{"formula": "RhVO4", "sg": "Pnc2", "xc": "G0W0@r2SCAN, before the exciton", "calculated fundamental gap from G0W0 without electron–hole interaction [eV]": 0.64}
{"formula": "Si5As3H", "sg": "C2/m", "xc": "G0W0@r2SCAN, before the exciton", "calculated fundamental gap from G0W0 without electron–hole interaction [eV]": 1.81}
{"formula": "LiPO3", "sg": "C2/c", "xc": "G0W0@r2SCAN, before the exciton", "calculated fundamental gap from G0W0 without electron–hole interaction [eV]": 9.99}
{"formula": "(H3O)K3(HSO4)4", "sg": "P1", "xc": "G0W0@r2SCAN, before the exciton", "calculated fundamental gap from G0W0 without electron–hole interaction [eV]": 9.60}
{"formula": "ScHS2", "sg": "Cmc2_1", "xc": "G0W0@r2SCAN, before the exciton", "calculated fundamental gap from G0W0 without electron–hole interaction [eV]": 2.98}
{"formula": "Rb2SnO3", "sg": "Cmcm", "xc": "G0W0@r2SCAN, before the exciton", "calculated fundamental gap from G0W0 without electron–hole interaction [eV]": 4.89}
{"formula": "RbScS2", "sg": "R-3m", "xc": "G0W0@r2SCAN, before the exciton", "calculated fundamental gap from G0W0 without electron–hole interaction [eV]": 3.47}
{"formula": "Rb2Sn2O3", "sg": "R-3m", "xc": "G0W0@r2SCAN, before the exciton", "calculated fundamental gap from G0W0 without electron–hole interaction [eV]": 2.54}